isolated neutral Ga–Sr atom pair, lowest unrestricted SCF solution located; scalar-relativistic r2SCAN; ⟨S²⟩ value at R = 2 Å 3.76; ⟨S²⟩ value at R = 2.2 Å 3.75; ⟨S²⟩ value at R = 2.4 Å 3.75; ⟨S²⟩ value at R = 2.6 Å 3.75
decomposition of chemisorbed or physisorbed AlHF to surface-bound AlH and F on Al/Ni-terminated NiAl(110); rev-vdW-DF2; breaking Al-F bond distance at the TS 2.87 Å; absolute value of the transition-state imaginary frequency, frozen slab 41 cm⁻¹; transition-state net Bader charge of the adsorbate -0.03 e; ZPE correction to the forward barrier -0.03 eV
amorphous indium gallium zinc oxide with an atomic ratio of In:Ga:Zn = 1:1:2, H atom (neighbours Zn at 1.74 Å (which has 3 O), In at 1.90 Å (4 O); nearest O at 2.90 and 2.92 Å) at an O vacancy holding two H (charge +2; as one H on metal and a hydroxyl; the missing O was bonded to 2 In and 2 Zn; nearest metals Zn at 1.8 Å, In at 2.1 Å, In at 2.4 Å, Zn at 3.0 Å and Ga at 3.4 Å); LAK on r2SCAN geometries (remark: such values missed their lab check, which had only other elements; a learned potential made the glass); C_Q(²H) 0.047 MHz; EFG tensor asymmetry 0.59
methylated amorphous SiO2 (a model of SiOCH), with 2.8 Si-CH3 and 1.4 OH per nm², bis(cyclopentadienyl)cobalt adsorbed on a full inhibitor layer of (dimethylamino)trimethylsilane (bound by SiMe3(NMe2) + H* → SiC3H9* + C2H7N; 0.7 per nm²), 1.45 nm² cell, gas at 10 Pa; transition-state theory on optB88-vdW//r2SCAN+rVV10 (remark: not checked against measurements; one patch of a glass that a learned potential made; the slab may have a lower form; with estimated vibrations); lg θeq for molecular adsorption at 250 °C, with no reactions considered -5.5
rutile TiO2 supercell (16 formula units) containing 1 oxygen vacancy and 2 Al substituting for Ti, (110) film with in-plane lattice fixed to RuO2, most favorable arrangement found, space group Cm, No. 8, a ≤ b in the ideal rutile frame; DFT (LDA) (remark: the same calculation in r2SCAN+rVV10 missed its lab check; the rutile cell can't hold a distortion that may lower it; for one orientation of the dopants; the cell is polar, so this may be a frozen ferroelectric's response; r2SCAN+rVV10 missed a lab check of how strain shifts anatase's soft mode; undoped rutile TiO2 comes out much too soft); soft TO mode frequency for E ∥ a 98 cm⁻¹; ω_soft (E ∥ b) 98 cm⁻¹; soft TO mode frequency for E ∥ c 102 cm⁻¹; soft-mode fraction of the ionic dielectric tensor component ε_ion,aa 0.10; Δε_soft/ε_ion along b 0.10; soft-mode fraction of the ionic dielectric constant along c 0.13
second transition state in the aqueous cleavage of the Si-O bond of SiH(OH)2-OSiH3 (a cluster model of hydrogen silsesquioxane) by HF with H3O⁺, 3 further explicit waters, etchant at 1 mol/L, its parts already together, associative path; at this point: H transfer; B3LYP-D4/C-PCM; internuclear distance of the scissile Si–O bond to the leaving group 1.841 Å; absolute value of the imaginary frequency 272 cm⁻¹
2H-MoSe2 (P63/mmc) substitutionally doped with niobium to 5.0×10²⁰ cm⁻³ (3.12% of the molybdenum sites), layered bulk, neutral dopants in a periodic supercell, undoped r2SCAN+rVV10 lattice parameters, without SOC; TASK on r2SCAN+rVV10 geometries (remark: not checked against measurements; the sampled k-points may miss some valleys); εv − εF 0.222 eV; depth of the Fermi level below the CBM 1.408 eV
bare (111)-oriented aluminum surface, C atom (in C5MoO5; bonded to O and Mo; one of 5 alike) of the adsorbed product of the step Mo(CO)6 → Mo(CO)5* + CO*, coverage = 0.91/nm2; r2SCAN on r2SCAN+rVV10 geometries (remark: the product may have lower forms); atoms-in-molecules (AIM) charge on C in the ground state 0.78 e; Bader charge of C with the core hole (hole charge included) 0.12 e; increase in the adsorbate's Bader electron population with the core hole (an overestimate of the charge transfer) 0.96
gaseous HfEt, name: ethylhafnium; CCSD(T)//ωB97X-D3(BJ) (remark: not checked against measurements; more diffuse functions might bind the anion more; the ion is at best metastable); EA (adiabatic) 0.11 eV; first VDE of the corresponding monoanion 0.13 eV
*AlH2I → *AlH2 + *I on Al3Ta(110) (Al-terminated); optB88-vdW//rev-vdW-DF2 (remark: the same calculation in rev-vdW-DF2 missed its lab check); barrier height from the adsorbed reactant to the transition state 0.50 eV; transition-state level on the energy profile, with the gas-phase reactant as zero -1.73 eV
the gas-phase dissociation SbF2Cl → SbF2 + Cl; PBE0-D3(BJ)//ωB97X-D3(BJ) (remark: not checked against measurements); D_0 3.61 eV
Ru2Al3 in I4/mmm, tetragonal; RPBE + defect scattering theory (remark: not checked against measurements); off-stoichiometry residual resistivity coefficient per at.% Ru excess, for Ru atoms occupying 2an Al sites at low defect concentration 61.3 μΩ-cm; dilute-limit residual resistivity increase per at.% of excess Al, off-stoichiometry accommodated by Al antisites on the Ru sublattice 44.7 μΩ-cm
the gas-phase dissociative ionization e⁻ + CH2tBu → CH3C(CH)(CH3)2⁺ (rearranged) + H + 2 e⁻, parent molecule: neopentyl radical; ωB97M-V//ωB97X-D3(BJ) (remark: not checked against measurements); thermodynamic threshold (T = 0 K) 9.65 eV
gadolinium-doped wurtzite AlN (8.33% of cation sites), (0001) film, 0% biaxial strain, one Al44Gd4N48 SQS; r2SCAN+rVV10 (remark: not checked against measurements); κ⊥ (static, perpendicular to c, fixed strain) 8.57; c-axis static dielectric constant, strain-clamped 10.30
the aqueous cleavage of the Si-O bond of Si(OH)3-OSi(OH)3 (a cluster model of SiO2) by HF2⁻, 1 further explicit water, etchant at 1 mol/L, associative path; PBE0-D3(BJ)/SMD//B3LYP-D4 (remark: this method missed its lab check; the change with temperature is unreliable; with so few waters the separated reactants lie too high, so the etchant seems too reactive); log10 of the Eyring rate constant per bond (s⁻¹) at 80 °C and 1 M etchant 6.2
missing oxygen atom in a low-density amorphous InGaZnO4 network of 5.53 g/cm³, 168-atom model no. 3; HSE06 (relaxed in HSE06) + transition-state theory with r2SCAN prefactors (remark: a learned potential made the glass; not checked against measurements; corrected for the glass's own relaxation); trap-limited defect diffusivity at 100 °C as log10(D in cm²/s), EF at the CBM, trapping in charge state 0 -18.8; trap-limited defect diffusivity at 200 °C as log10(D in cm²/s), EF at the CBM, trapping in charge state 0 -15.3; trap-limited defect diffusivity at 300 °C as log10(D in cm²/s), EF at the CBM, trapping in charge state 0 -12.9; trap-limited defect diffusivity at 400 °C as log10(D in cm²/s), EF at the CBM, trapping in charge state 0 -11.3
SnO2 (P42/mnm) with F on 1.04% of the O sites (5.7×10²⁰ cm⁻³), periodic array of neutral dopants, at the undoped r2SCAN lattice, no spin-orbit coupling; DFT-r2SCAN (remark: not checked against measurements); Fermi level position with respect to the conduction band edge (EF − Ec) 0.892 eV
H_i point defect near the interface of a-Al2O3 on a-InGa3Zn2O8, distance to interface 1 = 0.6 Å, in a-InGa3Zn2O8, CN(O) = 1 at q = +1, CN(Zn) = 1 at q = -1; DFT-HSE06 (remark: one site in one model; one charge is only metastable; the glass itself may hold the carrier; its depth differs with its charge; this method missed its lab check; includes rebonding); ΔQ between the relaxed geometries of charge states +1 and -1 8.1 amu^½ Å
the gas-phase ion-pair formation e⁻ + NiO(OH) → Ni(OH)⁺ + O⁻ + e⁻; ωB97M-V//ωB97X-D3(BJ) (remark: not checked against measurements); thermodynamic threshold (T = 0 K) 10.57 eV
Ge in P63/mmc, extrinsic stacking fault on (0001); LDA on r2SCAN geometries (remark: not checked against measurements); planar fault energy -118 mJ/m²
clean (100) surface of TiN, surface Ti atom (bonded to 5 N, and to O of the adsorbate; 0.5 Å above the adsorbate-free surface's top heavy atom) beside reacted N2O (split into N2 (on Ti) and O (on Ti)), coverage = 0.86/nm2; PBEsol ΔSCF on r2SCAN+rVV10 geometries (remark: its lab check passed, but had no case like this; other products may be lower); Ti 2p3/2 binding energy shift relative to the substrate peak 0.23 eV
gas-phase reaction Si(CH3)3(OC(CF3)(CHC(CF3)(O))) → Si(CH2)(CH3)(OC(CF3)(CHC(CF3)(O))) + CH4; transition-state theory on ωB97M(2)//PBE0-D3(BJ) with Lindemann falloff (remark: the same calculation in ωB97M-V missed its lab check on main-group rates); log10(k_uni/s⁻¹) at 300 °C, 100 Pa N2 buffer gas -20.0
polar orthorhombic HfO2 in Pca2_1, orthorhombic, F_O-F_O associate, lowest-energy structure taken separately for each charge; DFT-HSE06 (remark: not checked against measurements); relaxation volume of the defect with charge 0 2.3 Å³; strain derivative of the formation energy in charge state 0 under tensile biaxial strain in the (001) plane 11 meV/%; formation energy change per unit tensile strain under [100] uniaxial stress, defect charge 0 1 meV/%
bixbyite In2O3, vacant O lattice site, defects of charge +2, ignoring scattering from mobile carriers; PBEsol (partly with r2SCAN force constants) + T-matrix and Boltzmann transport (remark: the same calculation in r2SCAN missed its lab check on dopants that give free carriers; the defect's scattering is probably a little low; the change in the bonds probably reaches beyond the atoms calculated; a lower structure may have been missed; this charge state may not be the stable one); defect concentration at which κ_latt(300 K) is 10% below its defect-free value 7e+19 per cm³
reaction MoH2(Cp)* → MoH2* + (Cp)* on Mo(111); optB88-vdW//rev-vdW-DF2 (remark: this method puts whole depositions too far uphill); reaction energy for separately adsorbed reactants and products -0.01 eV
HfCp2Me2 adsorbed on Si0.5Ge0.5(100)-(2×1), with one H on each dimer atom, 0.82 intact molecules per nm²; r2SCAN+rVV10 (remark: not checked against measurements; one random arrangement of the alloy); adsorption energy (negative if bound) -0.56 eV
Ta2Si in I4/mcm, tetragonal, Ta_Si defect; PBEsol + dilute-defect thermodynamics (remark: not checked against measurements); effective energy of formation of the defect at low temperature, stoichiometric crystal 3.31 eV
bare (111)-oriented iridium surface, surface Ir atom (bonded to 9 Ir, and to O of the adsorbate; level with the adsorbate-free surface's top heavy atom) beside intact adsorbed iPrOH, coverage = 0.98/nm2; r2SCAN+rVV10; smallest bonded Ir–Ir distance 2.69 Å; largest bond length d(Ir–Ir) 2.74 Å; Ir–O(ads) bond length 2.23 Å
hydrogen interstitial (H_i) in amorphous In-Zn oxide with In:Zn = 1:2, 156-atom model no. 5; HISS (remark: a learned potential made the glass; not checked against measurements); +1/-1 charge-state transition level measured downward from the CBM (each charge at its preferred site, non-hydride configurations excluded at -1) -0.88 eV; EC − ε(+1/-1) with each charge state at its lowest-energy site -0.47 eV
Ir adatom on Ta(110), without surface reaction; RPBE (remark: the same calculation in r2SCAN+rVV10 missed its lab check); energy released on adsorbing a free atom from vacuum (positive if exothermic) 7.61 eV
Mo(CO)6-treated amorphous Ta2O5 (4.7 OH/nm², Mo(CO)5 adsorbed, CO released), reaction Mo(CO)5* + H2 → Mo(CO)4(H2)* + CO, 1.27 nm² supercell; r2SCAN+rVV10 (remark: one patch of a glass that a learned potential made; the reference surface relaxed to a lower form; the saddle may be that of another motion; the slab has a lower form); Mo–H separation at the saddle point for the bond that forms 3.05 Å; Mo–C separation at the saddle point for the bond that breaks 3.68 Å; lower bound on the imaginary frequency of the transition state 54 cm⁻¹
amorphous indium gallium zinc oxide with an atomic ratio of In:Ga:Zn = 1:3:6, Zn atom (with a share of the trapped electrons; neighbours O at 2.00, 2.11 and 2.21 Å; nearest metal Zn at 2.50 Å; 1.53 Å from the defect) at an O vacancy (charge 0; the missing O was bonded to 1 Ga and 3 Zn; nearest metals Zn at 1.5 Å, Zn at 1.6 Å, Zn at 1.9 Å, Ga at 2.6 Å and Zn at 3.1 Å); DFT-r2SCAN (remark: such values missed their lab check; a learned potential made the glass; includes a lasting rearrangement of the glass); ⁶⁷Zn quadrupole coupling C_Q (eQV_zz/h) 22.4 MHz; EFG tensor asymmetry 0.84